Ge1 O4 Sn2 Zn1 in Pm, monoclinic by r²SCAN+rVV10 -> hole conductivity effective mass (directional harmonic mean) 0.547 mₑ